Simulation summary

## Mo(C6H6)2 on NH/Mo(321) at a precoverage of 10.8 NH/nm², cell cross-section 1.67 nm^2
RPBE//rev-vdW-DF2 results
remark: the same calculation in rev-vdW-DF2 missed its lab check on clean surfaces; an adsorbed state may be short-lived; it may split as it lands
ΔE_ads (negative for stable adsorption): 0.35 eV

## HI* on I-precovered Ir(111), 5.8 I nm⁻², cell cross-section 1.03 nm^2
RPBE//rev-vdW-DF2 results
remark: the same calculation in rev-vdW-DF2 missed its lab check on clean surfaces
ΔE_ads (negative for stable adsorption): -0.08 eV

## Ta(NMe2)5 adsorbed on bare hexagonal La2O3(0001), molecular adsorption, coverage 0.83 nm⁻²
HSE06-D3//r2SCAN+rVV10 results
remark: not checked against measurements
binding energy to the surface (negative if bound): -1.91 eV

## adsorbed HCl on CoSi(100) (mixed Co/Si termination, H precoverage 15.4 nm⁻²), cell cross-section 1.17 nm^2
r2SCAN+rVV10//rev-vdW-DF2 results
remark: the same calculation in rev-vdW-DF2 missed its lab check on clean surfaces; the slab's lower magnetic state isn't used
ΔE_ads (negative for stable adsorption): -0.31 eV

## aniline adsorbed on hydroxylated MgO(111), with 13.1 bridging OH per nm², molecular adsorption, coverage 1.09 nm⁻²
HSE06-D3//r2SCAN+rVV10 results
remark: not checked against measurements
binding energy to the surface (negative if bound): -0.71 eV

## CH3OH* on TiSi2(131) (C54 phase, Si/Ti termination, cell with a < b < c)
r2SCAN+rVV10//rev-vdW-DF2 results
remark: the same calculation in rev-vdW-DF2 missed its lab check
ΔE_ads (negative for stable adsorption): -1.44 eV
formation energy referenced to gas-phase CH4, H2O and H2: -0.16 eV

## atomic Cl adsorbed on Al/Co-terminated CoAl(110) precovered with 3.3 CH3CH(CH2)CH3 per nm², 0.91 nm² cell
RPBE//rev-vdW-DF2 results
remark: the same calculation in rev-vdW-DF2 missed its lab check on clean surfaces
ΔE_ads (negative for stable adsorption): -3.27 eV
change in E_ads with respect to the pristine surface (positive = less strongly bound): -0.03 eV

## Rh(acac)(cod) adsorbed on Rh(211) precovered with 7.9 O per nm², 1.78 nm² cell, acac: acetylacetonate, cod: 1,5-cyclooctadiene
rev-vdW-DF2 results
remark: this method missed its lab check on clean surfaces; the surface itself rearranges
ΔE_ads (negative for stable adsorption): -1.65 eV

## O2 surface species on a NiAl(100) slab with aluminum termination
rev-vdW-DF2 results
remark: this method missed its lab check; some starts fell apart, so it may be short-lived
ΔE_ads (negative for stable adsorption): -3.91 eV
formation energy referenced to gas-phase H2O and H2: 0.94 eV

## SiBrI3 surface species on a Mo5Si3(110) slab with silicon termination
optB88-vdW//rev-vdW-DF2 results
remark: the same calculation in rev-vdW-DF2 missed its lab check
ΔE_ads (negative for stable adsorption): -2.56 eV
E_f (vs. HBr(g), SiH4(g), HI(g), H2(g)): -5.37 eV

## Ta(NtBu)(NEt2)3 adsorbed on a free monolayer of h-BN, molecular adsorption, coverage 0.74 nm⁻²
HSE06-D3//r2SCAN+rVV10 results
remark: not checked against measurements
binding energy to the surface (negative if bound): -1.06 eV

## Ru(CO)4 on the Al-terminated (100) surface of RuAl precovered with 13.0 H/nm², cell cross-section 1.07 nm^2
optB88-vdW//rev-vdW-DF2 results
remark: the same calculation in rev-vdW-DF2 missed its lab check on clean surfaces; the layer rearranges into a higher form than its reference, and a lower one may exist; it may split as it lands
ΔE_ads (negative for stable adsorption): -2.90 eV
change in E_ads with respect to the pristine surface (positive = less strongly bound): 0.21 eV

## W(NtBu)2(NMe2)2 adsorbed on Si0.5Ge0.5(100), with OH on each dimer's Si and H on its Ge, on alternate sides of the row, molecular adsorption, coverage 0.41 nm⁻²
ωB97M-V//r2SCAN+rVV10 results
remark: not checked against measurements; one random arrangement of the alloy
binding energy to the surface (negative if bound): -1.04 eV

## Si2H6 adsorbed on hydroxylated wurtzite ZnO(0001), with 5.6 bridging OH per nm², coverage 0.92 per nm², intact
r2SCAN+rVV10 results
remark: not checked against measurements; the slab has an unscreened polarization field; at best metastable, as a reacted form is lower in r2SCAN+rVV10; a bond of the surface opens
binding energy to the surface (negative if bound): -0.94 eV

## CoCl2 on the Si-terminated (111) surface of CoSi2 precovered with 6.3 I/nm², cell cross-section 1.12 nm^2
rev-vdW-DF2 results
remark: this method missed its lab check on clean surfaces; the layer rearranges into a lower form than its reference
ΔE_ads (negative for stable adsorption): -2.74 eV
change in E_ads with respect to the pristine surface (positive = less strongly bound): 0.82 eV

## EtOH adsorbed on AlN(10-10), with one OH on each top Al and one H on each top N, molecular adsorption, coverage 1.08 nm⁻²
ωB97M-V//r2SCAN+rVV10 results
remark: not checked against measurements; the surface is metastable, as it has a lower form
binding energy to the surface (negative if bound): -0.69 eV

## Ru(C2H5)Cp(CO)2 adsorbed on Ru(0001) precovered with 7.5 O per nm², cell cross-section 1.59 nm^2
rev-vdW-DF2 results
remark: this method missed its lab check on clean surfaces; an adsorbed state may be short-lived
ΔE_ads (negative for stable adsorption): -2.18 eV
change in E_ads with respect to the pristine surface (positive = less strongly bound): 0.63 eV

## BF3 adsorbed on single-layer WS2 without a substrate, molecular adsorption, coverage 0.72 nm⁻²
rev-vdW-DF2//r2SCAN+rVV10 results
remark: not checked against measurements
binding energy to the surface (negative if bound): -0.21 eV

## Ta(NMe2)5 adsorbed on bare Cu2O(111), molecular adsorption, coverage 0.81 nm⁻²
rev-vdW-DF2//r2SCAN+rVV10 results
remark: not checked against measurements
binding energy to the surface (negative if bound): -1.80 eV

## adsorption structure of B2H6 on bare, non-hydroxylated m-HfO2(001), molecular adsorption, coverage 0.95 nm⁻²
HSE06-D3//r2SCAN+rVV10 results
remark: not checked against measurements; the surface is metastable, as it has a lower form; at best metastable, as a reacted form is lower in r2SCAN+rVV10; a bond of the surface opens
binding energy to the surface (negative if bound): -0.97 eV

## MoCl5 on the Si-terminated (110) surface of Mo3Si precovered with 7.4 Cl/nm², cell cross-section 1.35 nm^2
optB88-vdW//rev-vdW-DF2 results
remark: the same calculation in rev-vdW-DF2 missed its lab check on clean surfaces; the layer rearranges into a higher form than its reference, and a lower one may exist
ΔE_ads (negative for stable adsorption): -1.00 eV

## N2 adsorbed on bare TiN(111), ending in Ti, coverage 1.08 per nm², intact
rev-vdW-DF2 results
remark: the same calculation in r2SCAN+rVV10 missed its lab check; the program warned about an electronic state
binding energy to the surface (negative if bound): -3.27 eV

## CH3/RhAl(110) adsorption system (Al/Rh-terminated, 9.9 Al/nm² preadsorbed), cell cross-section 1.01 nm^2
RPBE//rev-vdW-DF2 results
remark: the same calculation in rev-vdW-DF2 missed its lab check on clean surfaces
ΔE_ads (negative for stable adsorption): -2.46 eV
change in E_ads with respect to the pristine surface (positive = less strongly bound): -1.10 eV

## atomic I adsorbate on Si-terminated NbSi2(10-12) with a preadsorbed Si density of 13.7 per nm², cell cross-section 1.53 nm^2
optB88-vdW//rev-vdW-DF2 results
remark: the same calculation in rev-vdW-DF2 missed its lab check on clean surfaces; the surface itself rearranges; the layer has a lower arrangement that the search missed
ΔE_ads (negative for stable adsorption): -2.74 eV
change in E_ads with respect to the pristine surface (positive = less strongly bound): 0.03 eV

## CH3 on η2-CuAl(001) with mixed Al/Cu termination (cell axes ordered b < c < a)
optB88-vdW//rev-vdW-DF2 results
remark: the same calculation in rev-vdW-DF2 missed its lab check
ΔE_ads (negative for stable adsorption): -2.50 eV
formation energy referenced to gas-phase CH4 and H2: -0.08 eV

## NO(ads) on clean Pd(111), molecular adsorption, coverage 0.95 nm⁻²
rev-vdW-DF2 results
remark: the same calculation in r2SCAN+rVV10 missed its lab check
binding energy to the surface (negative if bound): -2.45 eV

## HCl on the Si-terminated tetragonal WSi2(112) surface at an initial N coverage of 7.2 atoms/nm², cell cross-section 1.24 nm^2
r2SCAN+rVV10//rev-vdW-DF2 results
remark: the same calculation in rev-vdW-DF2 missed its lab check on clean surfaces; the surface itself rearranges; an adsorbed state may be short-lived
ΔE_ads (negative for stable adsorption): -0.36 eV
change in E_ads with respect to the pristine surface (positive = less strongly bound): -0.07 eV

## CO adsorbed on bare RuO2(110), coverage 0.85 per nm², intact
r2SCAN+rVV10 results
remark: this method missed its lab check; the slab's magnetism is unchecked; the slab's magnetism is probably much exaggerated
binding energy to the surface (negative if bound): -1.72 eV

## NH2 adsorbed on graphite(0001), coverage 0.77 per nm², intact
r2SCAN+rVV10 results
remark: not checked against measurements
binding energy to the surface (negative if bound): -0.16 eV

## adsorbed H2 on Al3Sc(111) (mixed Al/Sc termination, Cl precoverage 8.6 nm⁻²), cell cross-section 1.16 nm^2
rev-vdW-DF2 results
remark: this method missed its lab check on clean surfaces
ΔE_ads (negative for stable adsorption): -0.06 eV

## α-cristobalite SiO2(101) with 4.9 NH2 per nm² and adsorbed HBr, molecular adsorption, coverage 0.61 nm⁻²
rev-vdW-DF2//r2SCAN+rVV10 results
remark: not checked against measurements; the surface is metastable, as it has a lower form; at best metastable, as a reacted form is lower in r2SCAN+rVV10
binding energy to the surface (negative if bound): -0.39 eV

## SiF2I2 on the Si/Ti-terminated (0001) surface of Ti5Si3
optB88-vdW//rev-vdW-DF2 results
remark: the same calculation in rev-vdW-DF2 missed its lab check; the program warned about an electronic state; an adsorbate has partly split
ΔE_ads (negative for stable adsorption): -2.70 eV
E_f (vs. HF(g), SiH4(g), HI(g), H2(g)): -6.60 eV